Q: What does r²SCAN+rVV10 give for HfCp(NMe2)3 adsorbed on bare cubic TaN(100), distorted (molecular adsorption, coverage 0.65 nm⁻²) (remark: the thin slab distorts; the surface is metastable, as it has a lower form; a bond of the surface opens)?
A: The net Bader charge of the adsorbate is -0.31 e and the work function shift upon adsorption is -0.42 eV.

Task: estimate the rev-vdW-DF2 result for CNH_ads on ruthenium (10-15).
Answer: net Bader charge of the adsorbate -0.75 e, work function change upon adsorption at one adsorbate per 1.35 nm² -0.22 eV and highest unscaled harmonic adsorbate frequency ω<sub>max</sub> 3330 cm⁻¹

Q: What does rev-vdW-DF2 give for CH<sub>3</sub>CNCH<sub>3</sub> adsorbed on CsCl-type RuSi(110) with Ru/Si termination?
A: The net Bader charge of the adsorbate is -0.23 e, the work function change upon adsorption at one adsorbate per 0.97 nm² is -0.94 eV and the highest unscaled harmonic adsorbate frequency ω<sub>max</sub> is 3052 cm⁻¹.

Task: estimate the rev-vdW-DF2 result for CoCp adsorbed on Co(0001).
Answer: net Bader charge of the adsorbate 0.09 e, work function change upon adsorption at one adsorbate per 0.85 nm² -0.78 eV and highest unscaled harmonic adsorbate frequency ω<sub>max</sub> 3156 cm⁻¹

Q: What does rev-vdW-DF2 give for the Sc(CH<sub>3</sub>C(O)CHC(CH<sub>2</sub>)O) surface species on Al<sub>3</sub>Sc(111) whose outermost layer consists of Al and Sc atoms?
A: The net Bader charge of the adsorbate is 0.06 e, the work function change upon adsorption at one adsorbate per 1.16 nm² is -0.82 eV and the highest unscaled harmonic adsorbate frequency ω<sub>max</sub> is 3100 cm⁻¹.

Task: estimate the rev-vdW-DF2 result for HCN adsorbed on Ir(111) precovered with 5.8 CH per nm² (1.03 nm² cell).
Answer: net Bader charge of the adsorbate -0.40 e, adsorbate-induced work function change 0.01 eV and highest unscaled harmonic adsorbate frequency ω<sub>max</sub> 2955 cm⁻¹

Task: estimate the r²SCAN+rVV10 result for Hf(OiPr)4 adsorbed on α-cristobalite SiO2(101) with 2.4 OSiMe3 and 2.4 OH per nm² (coverage 0.61 per nm², intact) (remark: one of several forms of this termination).
Answer: net Bader charge of the adsorbate 0.01 e and vacuum level shift ΔE<sub>vac</sub> due to adsorption -0.05 eV

Task: estimate the rev-vdW-DF2 result for SiHBr<sub>2</sub> surface species on a NbSi<sub>2</sub>(10-12) slab with silicon termination (remark: some starts fell apart, so it may be short-lived).
Answer: net Bader charge of the adsorbate -0.55 e, work function change upon adsorption at one adsorbate per 1.53 nm² 0.18 eV and highest unscaled harmonic adsorbate frequency ω<sub>max</sub> 1442 cm⁻¹

Task: estimate the r²SCAN+rVV10 result for Ge(OEt)4 adsorbed on hydroxylated α-Al2O3(0001), with 15.3 bridging OH per nm² (molecular adsorption, coverage 0.73 nm⁻²).
Answer: net Bader charge of the adsorbate 0.01 e and vacuum level shift ΔE<sub>vac</sub> due to adsorption -0.41 eV

Task: estimate the rev-vdW-DF2 result for AlH3(N(CH3)3) adsorbed on Rh(111) precovered with 6.0 Cl per nm² (surface cell area 1.01 nm²) (remark: an adsorbed state may be short-lived; it may split as it lands).
Answer: net Bader charge of the adsorbate 1.25 e, adsorbate-induced work function change -1.45 eV and highest unscaled harmonic adsorbate frequency ω<sub>max</sub> 3037 cm⁻¹

Task: estimate the rev-vdW-DF2 result for AlFI adsorbed on RhAl(110) exposing both Al and Rh atoms (remark: a pose with a barely broken bond is lower; some starts fell apart, so it may be short-lived).
Answer: net Bader charge of the adsorbate 0.59 e, work function change upon adsorption at one adsorbate per 1.01 nm² 0.29 eV and highest unscaled harmonic adsorbate frequency ω<sub>max</sub> 810 cm⁻¹

Task: estimate the r²SCAN+rVV10 result for the WF<sub>6</sub>/β-Mo<sub>2</sub>N(001) adsorption system, bare surface (molecular adsorption, coverage 0.69 nm⁻²) (remark: the surface is metastable, as it has a lower form).
Answer: net Bader charge of the adsorbate -1.37 e and work function shift upon adsorption 1.11 eV

Q: What does r²SCAN+rVV10 give for Ta(NMe2)5 adsorbed on bare amorphous InGaZnO4 (coverage 0.86 per nm², intact) (remark: partly dissociated, with a bond stretched by over 18%; one small patch, and a learned potential made the glass; at best metastable, as a reacted form is lower in r2SCAN+rVV10; a bond of the surface opens)?
A: The net Bader charge of the adsorbate is 0.19 e and the vacuum level shift ΔE<sub>vac</sub> due to adsorption is -1.30 eV.

Q: What does rev-vdW-DF2 give for MoO(CH<sub>2</sub>CHCHCH<sub>2</sub>)_ads on molybdenum (110) (remark: close to its periodic image, so may depend on the cell's size)?
A: The net Bader charge of the adsorbate is -1.90 e, the work function change upon adsorption at one adsorbate per 1.12 nm² is -0.83 eV and the highest unscaled harmonic adsorbate frequency ω<sub>max</sub> is 3053 cm⁻¹.

Q: What does rev-vdW-DF2 give for Al(CH<sub>3</sub>)<sub>2</sub> on Al-terminated θ-CuAl<sub>2</sub>(001)?
A: The net Bader charge of the adsorbate is 0.10 e, the work function change upon adsorption at one adsorbate per 1.46 nm² is -0.11 eV and the highest unscaled harmonic adsorbate frequency ω<sub>max</sub> is 3008 cm⁻¹.

Q: What does rev-vdW-DF2 give for Zn(acac) adsorbed on Cu(111) (acac: acetylacetonate)?
A: The net Bader charge of the adsorbate is 0.04 e, the work function change upon adsorption at one adsorbate per 0.9 nm² is -1.22 eV and the highest unscaled harmonic adsorbate frequency ω<sub>max</sub> is 3108 cm⁻¹.

Task: estimate the r²SCAN+rVV10 result for C<sub>2</sub>H<sub>2</sub> on clean C54-TiSi<sub>2</sub>(001) (molecular adsorption, coverage 0.64 nm⁻²) (remark: the thin slab distorts; the surface is metastable, as it has a lower form; some Bader basins are ill defined).
Answer: net Bader charge of the adsorbate -1.86 e

Q: What does r²SCAN+rVV10 give for Pt(MeCp)Me3 adsorbed on amorphous HfO2 with 6.7 OH per nm² (molecular adsorption, coverage 0.84 nm⁻²) (remark: one small patch, and a learned potential made the glass)?
A: The net Bader charge of the adsorbate is 0.00 e and the vacuum level shift ΔE<sub>vac</sub> due to adsorption is 0.05 eV.

Task: estimate the r²SCAN+rVV10 result for MeOH adsorbed on W(110), with half a layer of O in threefold hollows (2×1) (molecular adsorption, coverage 0.88 nm⁻²).
Answer: net Bader charge of the adsorbate 0.06 e and work function shift upon adsorption -0.83 eV

Task: estimate the rev-vdW-DF2 result for CHNH<sub>2</sub>/PtSi(011), Si-terminated, axes b < a < c.
Answer: net Bader charge of the adsorbate -0.31 e, work function change upon adsorption at one adsorbate per 1.58 nm² -0.71 eV and highest unscaled harmonic adsorbate frequency ω<sub>max</sub> 3500 cm⁻¹

Q: What does rev-vdW-DF2 give for Al(acac)Cl adsorbed on Al/Ir-terminated IrAl(110) (acac: acetylacetonate)?
A: The net Bader charge of the adsorbate is -0.50 e, the work function change upon adsorption at one adsorbate per 1.02 nm² is -0.20 eV and the highest unscaled harmonic adsorbate frequency ω<sub>max</sub> is 3030 cm⁻¹.

Task: estimate the r²SCAN+rVV10 result for CpH adsorbed on bare CoSi2(111), ending in a Si-Co-Si trilayer (coverage 0.91 per nm², intact).
Answer: net Bader charge of the adsorbate -1.23 e and work function shift upon adsorption -0.91 eV

Task: estimate the rev-vdW-DF2 result for NH adsorbed on Si-terminated TiSi(210) (axes b < c < a).
Answer: net Bader charge of the adsorbate -1.32 e, work function change upon adsorption at one adsorbate per 0.97 nm² -0.29 eV and highest unscaled harmonic adsorbate frequency ω<sub>max</sub> 3403 cm⁻¹

Q: What does r²SCAN+rVV10 give for atomic Cl adsorbed on bare Ni(100) (coverage 1.04 per nm²)?
A: The net Bader charge of the adsorbate is -0.55 e, the work function shift upon adsorption is -0.06 eV and the adsorbate magnetic moment, Hirshfeld spin analysis, magnitude is 0.08 μ_B.